Simulation summary

| crystal | space group | system | theory | remark | result |
|---|---|---|---|---|---|
| a Ga dangling bond (backed by three N) with added O near the interface of Si3N4 on the polar faces of GaN | - | 0.6 Å into the GaN from interface 1, the Ga face, (0001), of GaN against Si3N4 | HISS | one site in one model; shallow levels aren't counted; a lower structure may be missing; the passivant also bonds to other atoms; the defect moves or rebonds away from this site | stable charge with the Fermi level at the VBM of GaN 1 e; stable charge with the Fermi level at the CBM of GaN -1 e |
| a-GaZnO (Ga:Zn = 5:1) | - | Ga atom (with a share of the trapped electrons; neighbours O at 1.87, 1.91 and 1.97 Å; nearest metal Ga at 2.40 Å; 1.56 Å from the defect) at an O vacancy holding one H (charge -1; as H on metal; the missing O was bonded to 3 Ga; nearest metals Ga at 1.6 Å, Ga at 1.7 Å, Ga at 2.1 Å, Ga at 3.2 Å and Ga at 3.6 Å) | r2SCAN | such values missed their lab check; a learned potential made the glass; metals trap two of the electrons | quadrupole coupling C_Q of ⁷¹Ga -31.8 MHz; field-gradient asymmetry η 0.72 |
| metathesis reaction RhH(CO)4 + Ga(CH3)3 → Rh(CH3)(CO)4 + GaH(CH3)2 in the gas phase | - | - | ωB97X-D3(BJ) | - | Rh-H distance (reacting bond in the first reactant) 1.58 Å; Rh-H Mayer bond order (reacting bond in the first reactant) 0.78; Hirshfeld charge on the Rh in the first reactant 0.16 e; Ga-C distance (reacting bond in the second reactant) 1.97 Å; Ga-C Mayer bond order (reacting bond in the second reactant) 1.03; Hirshfeld charge on the Ga in the second reactant 0.52 e |
| SiHF3* ⟶ SiHF2* + F* on the Si-terminated ZrSi2(021) surface (c < a < b) | - | - | harmonic transition-state theory on rev-vdW-DF2 | this method missed its lab check on barriers; DFT didn't follow the whole path | log10 of the forward rate constant in s⁻¹ (200 °C) 6.9; log10 of the forward rate constant in s⁻¹ (300 °C) 7.6; log10 of the forward rate constant in s⁻¹ (400 °C) 8.1; log10 of the backward rate constant in s⁻¹ (300 °C, per site at unit coverages) 2.4; log10 of the reaction probability per collision from the gas (300 °C) -6.0 |
| reaction HfH(cyclo[CCHCHCHCH])Cp(NH)Cl* → HfH(cyclo[CCHCHCHCH])(NH)Cl* + (Cp)* on Hf/N-terminated HfN(100) | - | - | harmonic transition-state theory on RPBE//rev-vdW-DF2 | - | log10 of the forward rate constant in s⁻¹ (200 °C) -4.6; log10 of the forward rate constant in s⁻¹ (300 °C) -1.5; log10 of the forward rate constant in s⁻¹ (400 °C) 0.7; log10 of the backward rate constant in s⁻¹ (300 °C, per site at unit coverages) 0.4 |
| subsurface interstitial B under the ferromagnetic Ni(100) surface | - | 1.8 B atoms/nm², most stable site 2.15 to 4.3 Å deep | RPBE on rescaled rev-vdW-DF2 geometries | the same calculation in rev-vdW-DF2 missed its lab check on pure metals | absorption energy (B taken from gaseous BH3 minus 3/2 H2, negative if exothermic) -0.73 eV; energy relative to B on the surface 0.77 eV |
| amorphous In-Ga-Zn oxide (In:Ga:Zn = 2:1:3) | - | H atom (of a hydroxyl; nearest O at 0.986 and 1.89 Å; its O has Zn at 1.97 Å (which has 4 O), Zn at 1.97 Å (4 O), Zn at 2.10 Å (4 O)) at interstitial H (charge +1; as a hydroxyl; nearest metals Zn at 2.4 Å, Zn at 2.5 Å, Zn at 2.6 Å, Ga at 2.9 Å and Zn at 3.2 Å) | LAK on r²SCAN geometries | such values missed their lab check, which had only other elements; a learned potential made the glass; includes a lasting rearrangement of the glass | quadrupole coupling C_Q of ²H 0.234 MHz; field-gradient asymmetry η 0.02 |
| zinc-blende ZnS | F-43m | Ge on Zn's site, net spin 1 μB at charge +1 and 0 μB at charge 0 | HISS | such values missed their lab check | emission width at 0 K (electron capture at charge +1) 0.38 eV; emission width at 0 K (hole capture at charge 0) 0.32 eV |
| substitutional N_O defect at the (010) 180° domain wall of Pca2_1 ZrO2 | - | wall without tetragonal-mode reversal or polar-layer shift, one q = -1 defect per 54 Å² of wall, located at (0.25, 0.75, 0.25) in the non-polar parent cell, 3-fold O site | r²SCAN+rVV10 | not checked against measurements; the wall slides freely from some places; uncorrected for its images' field, which can attract the wall | binding energy to the wall (positive if they attract) 0.362 eV |
| one platinum atom on free-standing monolayer 1H-TaS2 with one tantalum vacancy | - | transition state for permeation through the layer | rev-vdW-DF2 | - | distance from the sheet's mid-plane 0.15 Å; Bader charge of Pt 0.12 e; Hirshfeld moment of Pt 0.15 μB; net spin moment 0.85 μB |
| alpha-BeO | - | rhodium-on-beryllium substitution | DD-RSH-CAM | less sure for a partly filled d or f shell; the host's gap may be too wide | transition level above valence band (+2/+1) 2.40 eV; transition level below conduction band (+2/+1) 9.26 eV; transition level above valence band (+1/0) 4.08 eV; transition level below conduction band (+1/0) 7.58 eV; transition level above valence band (0/-1) 6.80 eV; transition level below conduction band (0/-1) 4.86 eV |
| Ni(iPr-amd)2 adsorbed on Al/Ni-terminated NiAl(110) precovered with 4.9 C2H5 per nm² | - | 1.64 nm² cell, iPr-amd: N,N'-diisopropylacetamidinate | rev-vdW-DF2 | this method missed its lab check on clean surfaces; it binds differently on the clean surface | change in adsorption energy from the clean surface (positive if weaker) 1.15 eV |
| TMS-functionalized SiO2(101) (α-cristobalite, 2.4 OTMS and 2.4 OH per nm²) | - | band of the antisymmetric Si-C stretch of CH3 bonded to Si (mixed with the rock of CH3 bonded to Si; motion of the slab's own bonds; one mode per cell) at the reacting site before the step O-H* + HfCl4 → O-HfCl3* + HCl, 1.6 nm² surface cell | rev-vdW-DF2 | not checked against measurements; one of several forms of this termination; less sure, as it couples to atoms that were held | infrared intensity (per cell, field normal to the surface) 2.1 km/mol |
| interstitial H near the interface of SiO2 on relaxed Si0.25Ge0.75(001) | - | 2.8 Å into the amorphous SiO2 from interface 2, bonded to 1 Ge at charge +1, bonded to 1 H at charge -1, Fermi level at the VBM of Si0.25Ge0.75, against H2 molecules | r2SCAN | one site in one model; the defect moves or rebonds away from this site; not checked against measurements | formation energy (charge 0) 0.84 eV; formation energy (charge -1) 0.91 eV |
| earliest intermediate in the cleavage of the Mo-O bond joining MoO2(OH) to OMoO2OH (a MoO3 cluster model) by aqueous H2O2 that keeps its O-O bond | - | 3 further explicit waters, etchant at 1 mol/L, a path on which the metal first binds the new group; at this point: with the bond whole and a new group other than water on the metal | ωB97M-V/SMD//B3LYP-D4 | - | Mo-O Wiberg bond order (bond to the leaving group) 0.62; intrinsic atomic orbital charge on the central Mo 1.88 e; intrinsic atomic orbital charge on the leaving O -0.80 e |
| a-InZnO (In:Zn = 1:5) | - | Zn atom (bonded to 5 O; 3.97 Å from the defect) at an O vacancy holding two H (charge +2; as one H on metal and a hydroxyl; the missing O was bonded to 2 In and 2 Zn; nearest metals Zn at 1.8 Å, In at 2.4 Å, In at 2.4 Å, Zn at 2.8 Å and Zn at 3.6 Å) | LAK on r²SCAN geometries | such values missed their lab check; a learned potential made the glass | quadrupole coupling C_Q of ⁶⁷Zn 6.3 MHz |
| Ru2Al3 | I4/mmm | He migration by the interstitial mechanism | RPBE on rescaled r²SCAN geometries | not checked against measurements; reaching this path from the most stable site may cost more | migration barrier for diffusion within the (001) plane (without zero-point energy) 0.37 eV; migration barrier for diffusion within the (001) plane (with zero-point energy from r2SCAN) 0.34 eV |
| amorphous HfO2 surface with 6.7 OH groups per nm² | - | band of the bend of OH bonded to two Hf (the 2nd highest in wavenumber of 6 such; 2 modes per cell), 1.2 nm² surface cell | PBEsol | not checked against measurements; one small patch, and a learned potential made the glass; rough, from few k-points | infrared intensity (per cell, summed over both in-plane directions) 330 km/mol |
| clean m-ZrO2(001) | - | etch step CF3I(g) → CF3 (on 1 O and 1 Zr) + I (on 2 Zr), with the surface's O-Zr formed (CF3I breaking its C-I bond), 1.07 nm² supercell | r²SCAN+rVV10 | the surface is metastable, as it has a lower form | I-C distance at the transition state (a bond that the reaction breaks) 2.59 Å; lower bound on the transition state's imaginary frequency 271 cm-1 |
| 4H-SiC | P63mc | Al on Si's site next to Cl on C's site, 4H polytype, charge -2, on the C site with 4 Si at 1.88 to 1.90 Å and the Si site with 4 C at 1.88 to 1.89 Å, atom: Al with 3 C at 1.92 to 1.93 Å and 1 Cl at 2.23 Å, part of the defect | r2SCAN | - | Bader charge of Al (ground state) 2.29 e |
| Cd-doped BAs (F-43m, 3.12% of B sites substituted, 1.1×10²¹ cm⁻³) | - | periodic dopants in the neutral charge state, lattice vectors of the r2SCAN-relaxed undoped host, spin-orbit effects omitted | TASK on r²SCAN geometries | not checked against measurements | Fermi level below the valence band edge (undoped host with as many holes in rigid bands) 0.440 eV; density of states at the Fermi level (undoped host with as many holes in rigid bands) 4.2e+21 per eV per cm³ |
| 1 ML H(fcc)/Ru(0001) | - | N atom (in a molecule with no bond to the surface; bonded to 2 N) of intact adsorbed benzotriazole, areal coverage of 0.99 per square nanometer | PBEsol ΔSCF on r²SCAN+rVV10 geometries | not checked against measurements; a charge-transfer final state, so the main line may lie higher | core-level N 1s binding-energy shift (relative to N bonded to 2 N in gaseous benzotriazole, after adding the adsorbate-free surface's work function) -1.54 eV |
| cleavage of the Ti-N bond by aqueous F⁻ in the Ti(OH)3-NHTi(OH)3 cluster model of an oxidized Ti nitride surface | - | 3 additional explicit waters, etchant concentration 1 mol/L, via initial coordination of the entering group to the metal | LC-ωPBE-D3(BJ)/SMD//B3LYP-D4 | this method missed its lab check; includes the metal's uptake of water; the metal may hold too few waters; forms with a further bridge, which can be much lower, were left out | Gibbs energy of the reactant complex relative to the separated reactants (25 °C) -10.7 kJ/mol; Gibbs energy of the intermediate relative to the separated reactants (with the bond whole and a new group other than water on the metal, 25 °C) -40.7 kJ/mol; Gibbs energy of the product complex relative to the separated reactants (25 °C) -84.0 kJ/mol |
| rhombohedral perovskite AlLaO3 | - | cobalt-on-aluminum substitution, M_tot = 0 μ_B at q = 0, M_tot = 1 μ_B at q = -1, metastable state at q = -1 | DD-r²SCAN | a lower electronic state was found | transition level above valence band (0/-1) 3.44 eV; transition level below conduction band (0/-1) 2.80 eV |